{"compound": "bare TiN(100) surface", "system": "MoO2Cl2 adsorbed on a full inhibitor layer of methanethiol (bound by MeSH → CH3S* + ½ H2; 6.2 per nm²), less one molecule per cell,, A = 1.78 nm² per cell", "method": "rev-vdW-DF2//r²SCAN+rVV10", "remark": "not checked against measurements", "molecular adsorption energy (negative if bound) [eV]": -1.42}
{"compound": "distorted bare cubic TaN(100) surface", "system": "reaction butanal → C4H7O* + H* (by C-H scission, on the surface's metal atoms), A = 1.54 nm² per cell", "method": "optB88-vdW//r²SCAN+rVV10", "remark": "r2SCAN+rVV10 missed its lab check on barriers; a lower path may exist; a structure isn't fully relaxed; its electronic state is in doubt; the ideal slab's distortion is peculiar to this cell", "transition-state energy (relative to the separated reactants) [eV]": -1.33}